Computed values

According to r2SCAN, Nd8PoO3(AsO4)7F [P1] has a mass per unit volume of 6.13 g cm⁻³ and an E_hull (compound itself excluded from the hull) of 35 meV per atom. According to r2SCAN, B20 MnSi [P213] has a net magnetization of 1.0 Bohr magnetons per atom. When it is measured, the saturation moment per atom is 0.2 μB (magnetization measurement). According to r2SCAN+U+rVV10, Ti2Sn2F15 [P1] has a computed smallest direct gap of 2.63 eV. At the r2SCAN+U level, the corundum-type Co2O3(0001) surface (on: cation) (remark: with the H2O split) shows an energy of adsorption of H2O at a metal or metalloid ion site of -0.82 eV and a cation-site adsorption energy of H2O relative to that of NH3 of 0.14 eV.